According to r²SCAN+rVV10, an unsupported 8-cation-layer HfO2 (100) slab cleaved from the tetragonal P42/nmc phase (planes indexed using lattice constants 3.6, 3.6, 5.2 Å, after adsorption of 3 H2O on each face of the 37 Å² cell) (remark: not checked against measurements; it may have no barrier to the lower form; only metastable) has a mean bond length of O bound to 3 cations (at the surface) of 2.10 Å, a mean Bader charge of O bound to 3 cations (at the surface) of -1.32 e, a mean bond length of OH bound to 1 cation (at the surface) of 2.05 Å, a mean Bader charge of OH bound to 1 cation (at the surface) of -0.69 e, a mean bond length of OH bound to 2 cations (at the surface) of 2.21 Å and a mean Bader charge of OH bound to 2 cations (at the surface) of -0.70 e.
At the r²SCAN+rVV10 level, an isolated slab with 8 metal-atom layers built from bulk P21/c ZrO2 in the (011) orientation (after adsorption of 2 H2O per 38 Å² on each of the two surfaces) (remark: not checked against measurements) shows a mean bond length of O bound to 3 cations (at the surface) of 2.10 Å, a mean Bader charge of O bound to 3 cations (at the surface) of -1.32 e, a mean bond length of OH bound to 1 cation (at the surface) of 2.00 Å, a mean Bader charge of OH bound to 1 cation (at the surface) of -0.67 e, a mean bond length of OH bound to 2 cations (at the surface) of 2.15 Å and a mean Bader charge of OH bound to 2 cations (at the surface) of -0.68 e.